Computed values

Calculations on the Ir4Fe3Cr(100) surface (space group No. 139) (slab thickness = 9.3 Å) with DFT-r2SCAN (remark: doubtful) yield a largest atomic spin magnetic moment of 3.130 μB.

With DFT-r2SCAN, we obtain for the point defect V_Sn^× (site 2 of 3) in Sn8IrCa2 (space group No. 123) (supercell size: 33 atoms) an avg. 1NN radial relaxation around the defect (+ outward, − inward) of -0.062 Å and a largest displacement magnitude among host-lattice atoms of 0.172 Å.

With HSE12, we obtain for a nanosheet of germanium monophosphide (space group No. 160) (number of layers: 4) (remark: doubtful) an electron affinity χ of 4.31 eV.

Calculations on the point defect Cu_Mn in MnCrV3 (space group No. 15) (substituted fraction x = 1/6) with DFT-HSE06 yield an electronic density of states near the Fermi level (within about 0.4 eV) of 0.443 states/eV per atom.

With DFT-HSE06, we obtain for the point defect He_i^× in TlRbC2O6 (space group No. 148) (40-site supercell, all Δμ = 0 relative to the elemental phases) (remark: doubtful: it includes the strain energy of another functional's geometry) a formation energy of 0.18 eV.

Calculations on a neutral Hf vacancy in Ti2HfNb2C5 (space group R3m) (40-atom cell, from the pure elements) with OFR2 (remark: doubtful: it includes the strain energy of another functional's geometry) yield a formation energy of 7.56 eV.

With DFT-PBEsol, we obtain for Al3BAs4 (space group Cm) a B0 of 81 GPa.

Calculations on Mo4W3Ta (space group No. 71) with DFT-r2SCAN yield an electronic density of states near the Fermi level (within about 0.2 eV) of 0.454 states/eV per atom.

With DFT-HSE06, we obtain for the point defect V_O^× (site 2 of 7) in lithium indium pyrophosphate (space group No. 4) (supercell size: 44 atoms) a theoretical largest spacing between adjacent energy levels near the Fermi level of 5.257 eV and a theoretical energy gap between occupied and unoccupied states of 5.257 eV.

With DFT (LDA), we obtain for Al6NAsSb4 (space group No. 5) a G_Hill of 35.25 GPa, a Hill-averaged Young's modulus of 90.60 GPa and a polycrystalline Poisson's ratio ν (Hill average) of 0.285.

With HSE12, we obtain for the AlB2-type yttrium diboride(10-11) surface (slab thickness = 20.5 Å) (remark: doubtful: it includes the strain energy of another functional's geometry) a surface energy γ of 1.90 J/m^2.

With DFT-PBEsol, we obtain for SnGaPb7 (space group No. 149) a heat of formation of 0.00 eV/atom.

With DFT-r2SCAN, we obtain for Pd2AgY3Si2Ge (space group No. 38) a V/N of 19.3 Å³/atom.

With PBE0, we obtain for a neutral Zn vacancy in Zn2Cr3GaSe8 (space group R-3m) (28-atom cell) (remark: not the ground state; doubtful: the moment doesn't fit the electron count, so bands are partly filled on this k-mesh) a theoretical largest spacing between adjacent energy levels near the Fermi level of 0.454 eV, a theoretical energy gap between occupied and unoccupied states of 0.000 eV, a total magnetic moment per cell of 16.25 μB and a largest atomic spin magnetic moment of 3.163 μB.

With r2SCAN+D3(BJ), we obtain for the point defect N_i^× in InTi4SbN2 (space group No. 187) (32-site supercell, all Δμ = 0 relative to the elemental phases) a formation energy of -0.01 eV.

Calculations on a neutral S vacancy (site 3 of 5) in Ti2Mo2S5Te3 (space group P3m1) (36-atom cell) with r2SCAN+rVV10 yield an avg. 1NN radial relaxation around the defect (+ outward, − inward) of 0.838 Å and a largest displacement magnitude among host-lattice atoms of 2.210 Å.

With DFT-PBEsol, we obtain for the point defect V_Ca^× in TaCa2Na3O6 (space group No. 70) (supercell size: 24 atoms) a total magnetic moment per cell of 2 μB and a largest atomic spin magnetic moment of 0.607 μB.

Calculations on AlCdAg2Te4 (space group No. 5) with r2SCAN+D4 yield an electronic density of states near the Fermi level (within about 0.4 eV) of 0.512 states/eV per atom.

With PET-OMat-S (machine-learned potential), we obtain for the point defect V_Sr^× (site 2 of 2) in AgAu3Sr2 (space group No. 8) (24-site supercell, all Δμ = 0 relative to the elemental phases) a formation energy of 2.58 eV.

Calculations on the (11-20) surface of RbScTe2 (space group R-3m) (6.4 Å film) with DFT (LDA) yield an E_vac − E_VBM of 4.12 eV.

Calculations on B substituting for P in Zr4CuP (space group P4/mcc) (1 in 4) with r2SCAN+SOC yield an electronic density of states near the Fermi level (within about 0.4 eV) of 0.887 states/eV per atom.

With DFT-r2SCAN, we obtain for the point defect Si_P in Ag2HPS4 (space group No. 1) (substituted fraction x = 1/4) an energy of substitution of -0.51 eV.

Calculations on the hafnium(IV) sulfide(001) surface (space group No. 227) (slab thickness = 5.1 Å) with HLE17 yield a theoretical minimum direct energy gap of 1.927 eV.

As measured, undoped BaSnO3 (perovskite, Pm-3m) has a band gap of 3.1 eV. Calculations on N substituting for O (site 2 of 2) in BaSnO3 (space group I4/mcm) (1 in 18) with DFT-r2SCAN (remark: doubtful) yield a theoretical largest spacing between adjacent energy levels near the Fermi level of 0.867 eV and a theoretical energy gap between occupied and unoccupied states of 0.867 eV.

Calculations on the point defect Cl_S (site 2 of 5) in a sheet of Sn4ZrS10 (substituted fraction x = 1/20) with TM (remark: doubtful) yield an electron work function of 5.41 eV.

With TM, we obtain for the (100) surface of CsNa2TaS4 (space group I-42m) (3.6 Å film) a theoretical minimum direct energy gap of 2.485 eV.

With DFT-HSE06, we obtain for the RhTi2N(11-20) surface (space group No. 166) (slab thickness = 8.7 Å) an electronic density of states near the Fermi level (within about 0.2 eV) of 0.613 states/eV per atom.

With PET-OMat-S (machine-learned potential), we obtain for Ni6Zn2Ge (space group P-62m) a lowest optical phonon frequency at Γ (imaginary shown as negative) of 55.67 cm^-1.

Calculations on a (001) thin film of AlLa3Mg (film thickness ca. 11 Å, Miller indices {110} referred to the underlying tetragonal lattice) with DFT-HSE06 yield a theoretical bandgap energy of 0.00 eV.

Calculations on the point defect V_Bi^× (site 1 of 3) in Bi3Sc2SbTe9 (space group No. 1) (30-site supercell, all Δμ = 0 relative to the elemental phases) with rVV10 yield a formation energy of 1.78 eV.

Calculations on the point defect Si_Mn (next to 6 Al and 6 Mn) in rhombohedral Al8Mn5 (substituted fraction x = 1/10) with PBEsol+DMFT yield a largest local d moment surviving at long times in the paramagnet of 2.670 μB and a largest equal-time local magnetic moment of any d shell of 3.074 μB.

Calculations on a nanosheet of Sn2HfS6 (space group No. 162) (number of layers: 2) with HSE06+D3 yield an electron affinity χ of 5.56 eV.